Simulation summary

tungsten disilicide, ledge along [3$\bar{3}$1] on the (110)-oriented surface, C11b structure, unreconstructed, one layer high, from the vicinal (3 2 -3) surface with terraces 5.7 Å wide, mean over the Si atoms with 6 neighbours within 3.13 Å by GGA-PBEsol -> atomic shift from the bulk-truncated position perpendicular to the vicinal plane (positive toward the vacuum) -0.05 Å, average bond length change relative to bulk -0.5 %
clean Si(001)-2×1, band of the symmetric C-H stretch of CH3 bonded to Si (one mode per cell) at the reacting site after the step SiH3CH3(g) → SiH2CH3* + H* (at the two atoms of one dimer (bare Si and bare Si)), 2.4 nm² cell by GGA-PBEsol (remark: not checked against measurements; the product may have lower forms) -> surface-normal component of the infrared intensity per cell 0.0 km/mol
interstitial O in amorphous InGaZnO$_4$ (cooling rate of 270 × 10¹² K/s), at a site where it rests at charge 0 as a peroxide ion, with O bonded to Zn at 1.91 Å, Ga at 2.05 Å, and O bonded to Ga at 1.98 Å, Zn at 1.99 Å, Fermi level at the conduction band minimum, against ½O2 by HSE (remark: a learned potential made the glass; not checked against measurements, and a related check on crystals missed; a single hole may be bound too weakly; one site in one model) -> energy required to form the defect in charge state -1 -0.19 eV
gas-phase electron–InCl$_2$I collision process yielding the InCl$_2$⁺ fragment ion, a neutral I atom and 2 free electrons by CCSD(T)//ωB97X-D3(BJ) (remark: not checked against measurements) -> thermochemical threshold E$_{th}$(0 K) 10.73 eV
ferroelectric Pca2_1 Hf$_{0.5}$Zr$_{0.5}$O$_2$(001) film sandwiched between Re(0001) electrodes under short-circuit conditions, d = 8 cation planes, ordered cation sublattice, hcp Re strained to be commensurate with the film, one domain, abrupt junctions, P referred to the cubic fluorite parent phase by PBEsol on r2SCAN+rVV10 geometries (remark: the same calculation in r2SCAN+rVV10 missed its lab check; the electrode is strained by up to 5.5%; includes any change in the interface's bonding) -> change in the interfacial barrier E$_C$ − E$_F$ on ferroelectric switching (P away from minus toward the electrode) -0.54 eV
CH$_2$CCH on the (111) surface of molybdenum by r2SCAN+rVV10//rev-vdW-DF2 (remark: the same calculation in rev-vdW-DF2 missed its lab check) -> formation energy relative to CH$_4$(g) and H$_2$(g) 2.07 eV
hydroxylated monoclinic HfO$_2$($\bar{1}$11) slab carrying 2.3 bridging and 2.3 terminal OH groups per square nanometer, band of the torsion of OH bonded to Hf (mixed with the Hf-O stretch of OH bonded to Hf; one mode per cell) at the reacting site before the step OH* + EtSH → SEt* + H2O, supercell cross-section 1.3 nm² by r2SCAN+rVV10 (remark: not checked against measurements) -> surface-normal component of the infrared intensity per cell 62 km/mol
layered hexagonal (held flat) AlN with La on 8.33% of the cation sites, stress-free, one quasi-random Al44La4N48 cell by GGA-PBEsol (remark: not checked against measurements) -> total energy relative to the wurtzite structure 227.5 meV per formula unit
LuCuSn in P63mc, r2SCAN structure by LAK + Boltzmann transport with a constant relaxation time (remark: the same calculation in r2SCAN missed its lab check on Hall coefficients for a constant mean free path; the mean Hall coefficient's sign depends on the scattering that is assumed; so anisotropic that a polycrystal's value can lie far from the mean) -> normal Hall coefficient at 295 K (low field along a, negative for n-type conduction) 17.5 ×10⁻¹⁰ m³/C, ordinary Hall coefficient R$_0$ in the low-field limit (T = 295 K, H ∥ c, negative for electrons) 27.2 ×10⁻¹⁰ m³/C, directionally averaged low-field Hall coefficient R$_0$ at T = 295 K 20.7 ×10⁻¹⁰ m³/C
amorphous In-Ga oxide (In:Ga = 3:1), In atom (neighbours O at 2.08, 2.11, 2.16, 2.17 and 2.30 Å; nearest metal In at 3.33 Å; 2.34 Å from the defect) at an O vacancy (charge +1; the missing O was bonded to 3 In; nearest metals In at 2.1 Å, In at 2.3 Å, In at 2.4 Å, In at 2.8 Å and Ga at 3.7 Å) by r²SCAN (remark: a learned potential made the glass; it may ionize in a larger cell; this form is never the stable one in HSE06) -> integrated s spin density within the atom's PAW sphere 0.021 electrons, p spin population ρ$_p$ inside the atom's PAW sphere 0.017 electrons, d spin density integrated over the atom's PAW sphere 0.006 electrons
magnesium- and silicon-codoped wurtzite Al$_{0.67}$Sc$_{0.33}$N, with 8.33% and 8.33% of cation sites occupied, respectively, fully relaxed, single Al$_{24}$Sc$_{16}$Si$_4$Mg$_4$N$_{48}$ SQS, single domain by LDA (remark: not checked against measurements) -> elastic stiffness constant C$_{11}$ 296 GPa, elastic stiffness constant C$_{12}$ 154 GPa, elastic stiffness constant C$_{13}$ 138 GPa, elastic stiffness constant C$_{33}$ 162 GPa, elastic stiffness constant C$_{44}$ 98 GPa
gaseous RhH(CO), name: carbonylhydridorhodium by ωB97X-D3(BJ) -> interatomic distance d(Rh-H) 1.518 Å, interatomic distance d(Rh-C) 1.780 Å, carbon–rhodium–hydrogen angle 81 °
a free-standing (101) film of 6 cation layers cut from tetragonal (P42/nmc) Hf0.5Zr0.5O2, indexed on a 3.6 × 3.6 × 5.2 Å cell, Hf and Zr in alternate planes, bare, doped with 1 Ge for Hf per 45 Å² cell, dopants in the second cation layer by r2SCAN on r2SCAN+rVV10 geometries (remark: the same calculation in r2SCAN+rVV10 missed its lab check) -> segregation energy from the film's middle (negative if favorable) 0.004 eV per Ge
gas-phase silylation reaction SiCl$_4$ + SiH$_4$ → SiH$_3$SiCl$_3$ + HCl by transition-state theory with Eckart tunneling on ωB97M-V//ωB97X-D3(BJ) (remark: not checked against measurements) -> log10 k$_{HPL}$ at 100 °C (k in cm³/molecule/s) -50.8, log10 k$_{HPL}$ at 200 °C (k in cm³/molecule/s) -42.7, log10 k$_{HPL}$ at 300 °C (k in cm³/molecule/s) -37.4, log10 k$_{HPL}$ at 400 °C (k in cm³/molecule/s) -33.6
interstitial C at the metastable form of the coincidence interface of Al-terminated θ-CuAl2(001) with N-terminated WC-type TaN(0001), one solute per 1.08 nm² of interface, lattice-matched at 3:15 surface cells with a 15° twist, mismatch strain of 0.1% and -3.7% taken up by TaN by GGA-PBEsol (remark: the same calculation in r2SCAN missed its lab check; an idealized interface, with no sites tried inside the TaN; the clean interface may be only metastable; a lower structure may exist; the fracture surfaces are metastable; a lower, rearranged form isn't counted; the conductor would break within itself first) -> Rice-Wang ΔW$_{sep}$ per solute, solute retained on the cleaved CuAl$_2$ surface (< 0 embrittling) -0.13 eV
surface-bound SiF$_2$CH$_3$ on silicon-terminated C54-TiSi$_2$(111) by rev-vdW-DF2 -> nearest surface Ti distance from adsorbate Si 2.70 Å, minimum Si-Si bond length between adsorbate and surface 2.87 Å, d(C–H) in the adsorbate 1.10 Å, d(C–Si) in the adsorbate 1.88 Å, d(Si–F) in the adsorbate 1.64 Å
polar orthorhombic (Pca21) Hf$_{0.5}$Zr$_{0.5}$O$_2$, (001)-oriented film at +1% epitaxial strain, biaxial, one Hf$_{16}$Zr$_{16}$O$_{64}$ special quasirandom structure, uniform switching through the Pbcm phase, oxygen ions passing through the cation planes by r2SCAN+rVV10 -> mean displacement of the anion sublattice relative to the cation sublattice 0.703 Å, effective charge of an anion over its travel -2.06 e
adsorption structure of SiI$_4$ on bare, non-hydroxylated α-Al$_2$O$_3$(0001), non-dissociative adsorption, θ = 0.73 nm⁻² by r2SCAN+rVV10 (remark: at best metastable, as a reacted form is lower in r2SCAN+rVV10) -> net Bader charge of the adsorbate 0.06 e, VL shift upon adsorption -0.90 eV
rutile TiO$_2$ with 4 Ti replaced by Ga and 2 oxygen vacancies in a supercell of 8 formula units, most favorable arrangement found, P1 symmetry, no external stress by DD-PBE0 on r2SCAN+rVV10 geometries (remark: not checked against measurements; the rutile cell is probably only metastable) -> computed band-gap energy 4.11 eV
reaction CoCl$_2$* + H* → CoCl* + HCl* on the Al/Co-terminated CoAl(110) surface by harmonic transition-state theory on r2SCAN+rVV10//rev-vdW-DF2 (remark: the same calculation in rev-vdW-DF2 missed its lab check on barriers; the energy of spin polarization is rev-vdW-DF2's; the program warned about an electronic state; may be too high, as its change with spin is borrowed; the slab's lower magnetic state isn't used) -> log10 k$_{fwd}$ (s⁻¹ per site, unit coverages) at 200 °C -13.1, log10 k$_{fwd}$ (s⁻¹ per site, unit coverages) at 300 °C -8.3, log10 k$_{fwd}$ (s⁻¹ per site, unit coverages) at 400 °C -4.9, log10 of the reverse rate coefficient in s⁻¹ per surface site at 300 °C, for unit coverages of the reacting species 6.5
[Ir(NH$_3$)$_2$(H$_2$O)$_4$]³⁺ complex in water, singlet with an octahedral ligand arrangement by ωB97M-V/SMD//B3LYP-D4 with 12 explicit outer waters -> total charge on the outer waters from IAO population analysis 0.70 e
ruthenium aluminide in Pm$\bar{3}$m, Cu diffusion via vacancies, occupying the Ru lattice site, associated with a missing Ru atom by RPBE on r2SCAN geometries (remark: not checked against measurements) -> solute–vacancy binding enthalpy at 0 K (positive when the pair is bound) 0.19 eV
Mo5Si3 in I4/mcm, antisite disorder, long-range order parameter 0.76, where 1 is ordered and 0 random by GGA-PBEsol -> smallest nearest-neighbour separation between silicon atoms 2.33 Å, d$_{min}$(Si–Mo) 2.39 Å, smallest nearest-neighbour separation between molybdenum atoms 2.38 Å
germanium–hydrogen bond cleavage by HF in aqueous media for germanium modeled as a Ge(GeH$_3$)$_2$(OH)–H cluster, 3 additional explicit waters, etchant concentration 1 mol/L, associative mechanism, alternative to the lowest-energy path located by ωB97M-V/C-PCM//B3LYP-D4 (remark: this method missed its lab check; ωB97M-V's barriers for Ge and SiGe are far above those from measured etch rates) -> activation free energy at 25 °C (largest rise from the reactants or any earlier minimum) 136.4 kJ/mol
atomistic model 3 of SiO$_2$ on the (001) surface of silicon, Si atom (bonded to 2 O at 1.64 to 1.65 Å and 2 Si at 2.32 to 2.35 Å; 0.6 Å from the defect's centre; 0.9 Å into the Si from the interface) at a regular Si-Si bond with added F (charge 0; spin moment 1 μB; 0.5 Å into the Si from the interface) in a stack by PBEsol ΔSCF on HSE06 geometries (remark: atoms' shifts narrowly missed their lab check; one small model of the interface; the mean of any spin-split line; the passivant doesn't stay bonded at the defect; the named bond stays whole, and another breaks; the frozen core made Si's shifts 12% too large in test molecules) -> Si 2p chemical shift relative to the same atom in the absence of the defect 0.11 eV
added Tl atom in a-InGaZnO$_4$, q = +1, mean over supercells by r2SCAN+rVV10 on r2SCAN geometries (remark: not checked against measurements; a learned potential made the glass; charge or spin leaves the guest in some cells; a lower path may be missing) -> diffusion barrier for 10 Å of travel starting at the global-minimum site 2.63 eV
the gas-phase dissociative electron attachment e⁻ + Mg(tBu)Cl → MgCl⁻ + tBu by ωB97M-V//ωB97X-D3(BJ) (remark: not checked against measurements) -> thermochemical threshold E$_{th}$(0 K) 0.48 eV
the reaction Ni(iPr-amd)* + H* → Ni* + HiPr-amd* on Ni-terminated δ-Ni2Si(100) (axes b < a < c), HiPr-amd: N,N'-diisopropylacetamidine, iPr-amd: N,N'-diisopropylacetamidinate by optB88-vdW//rev-vdW-DF2 (remark: the same calculation in rev-vdW-DF2 missed its lab check; the saddle is only one stage's, and another may be higher; DFT didn't follow the whole path) -> E$_a$ relative to separately adsorbed reactants 1.09 eV
InP (F-43m) with Ge on 6.25% of the P sites (1.2×10²¹ cm⁻³), periodic array of neutral dopants, at the undoped r2SCAN+rVV10 lattice, no spin-orbit coupling by HSE06 on r2SCAN geometries (remark: this method missed its lab check) -> shift of the absorption edge to higher energy 0.308 eV
amorphous InGaZnO_x (In/Ga/Zn molar ratio 2/1/1), O atom (bonded to 3 In and 1 Ga; 3.96 Å from the defect) at interstitial H (charge -1; as H on metal; nearest metals Ga at 1.6 Å, In at 2.1 Å, Ga at 2.9 Å, Ga at 3.3 Å and Ga at 3.7 Å) by r²SCAN (remark: such values missed their lab check; a learned potential made the glass; usually not the lowest form at this charge; includes a lasting rearrangement of the glass; the sign means little, as η is near 1) -> ¹⁷O quadrupolar coupling constant C_Q -1.72 MHz, quadrupolar asymmetry 0.97
TiN(100) (clean surface), reaction acetone → C3H5O* + H* (by C-H scission, on the surface's metal atoms), simulation cell cross-section 1.16 nm² by RPBE//r2SCAN+rVV10 (remark: not checked against measurements) -> ΔE, separated reactants → adsorbed products 0.21 eV
a 3-atom Cu cluster on bare monoclinic ZrO2(-111), lowest flat-lying form by r2SCAN+rVV10 -> r$_{min}$(Cu-Cu) within the cluster 2.29 Å, distance to the nearest surface O atom 1.89 Å, cluster net charge from Bader analysis 0.17 e, cluster net spin magnetic moment from Hirshfeld analysis 0.6 μB, metal–support adhesion energy of the whole cluster, with the free cluster held in its adsorbed shape (positive if bound) 3.52 eV